Compound, Space group, System, Theory, Remark, Result
Cr7LaO12, "Im-3, #204", -, DFT (PBEsol), -, computed energy gap 0.00 eV
BiAsS, "Pnma, #62", -, DFT (PBEsol), -, density of states within about 0.4 eV of the Fermi energy 0.120 states/eV per atom
KC2N2I, C2/m, +2% uniaxial strain along [010], mBEEF, "doubtful: differences from other cells or methods may come from unequal k-meshes, smearings or other settings", volume per atom 26.1 Å³ per atom
RuScCa2O6, "C2/m, #12", -, HSE06 hybrid DFT, -, a-axis length 9.487 angstrom; cell length b 5.538 angstrom; cell length c 5.534 angstrom; crystal density 4.492 g/cc; nearest-neighbor distance averaged over all atoms 2.028 angstrom; interaxial angle β in the conventional cell 125.0 deg
MnPd11, Immm, spins ferromagnetic, DFT-LDA, -, net magnetization 0.39 μB per atom
Nb3Si2, "P4/mbm, #127", P = 10 GPa, r2SCAN meta-GGA, "doubtful: the average over energy may be far from the value at the Fermi level itself, and can even change the other way", density of states within about 0.2 eV of the Fermi energy 0.628 states/eV per atom
Pb2SnSi13, "P-42m, #111", -, B1WC, -, computed energy gap 0.18 eV
Bi2ZnNi9, "P4/mmm, #123", -, HSE06 hybrid DFT, doubtful, volume per atom 13.0 Å³ per atom
TiCsSe2, "C2/c, #15", biaxially strained by -1% in the (100) plane, r2SCAN meta-GGA, -, net magnetization 0.25 μB per atom
CuNi2Sb, "P4/mmm, #123", -, TPSS, doubtful: it includes the strain energy of another functional's geometry, formation energy from the elements -0.09 eV atom⁻¹
NbSnS2Se2, P-3m1, -, mBEEF, -, density of states within about 0.2 eV of the Fermi energy 0.377 states/eV per atom
Hg2SnGeSb3P, P1, at 4 GPa, DFT (PBEsol), -, a-axis length 6.163 angstrom; cell length b 5.937 angstrom; cell length c 7.187 angstrom; crystal density 7.586 g/cc; nearest-neighbor distance averaged over all atoms 2.505 angstrom; min. Sb–1NN distance 2.612 angstrom
GaNi5P, "P4/mmm, #123", biaxially strained by +1.6% in the (100) plane, DFT-LDA, -, volume per atom 11.0 Å³ per atom
Mg5CaSe6, "C2/m, #12", biaxially strained by +0.8% in the (100) plane, r2SCAN meta-GGA, -, volume per atom 21.6 Å³ per atom
Ga2Ca5P4, "Cmce, #64", P = 4 GPa, r2SCAN meta-GGA, -, longest P–neighbour distance in the first coordination sphere 2.793 angstrom; relative volume change -8.972 %
Y3O4At, "P4/mmm, #123", -, HSE06 hybrid DFT, -, lowest photon energy hν with α ≥ 10 μm⁻¹ 4.023 eV; optical reflectance for 589 nm light 13.20 %; n(589 nm) 2.142; extinction coefficient at 589 nm 0.000; n(193 nm) 2.519; extinction coefficient at 193 nm 0.876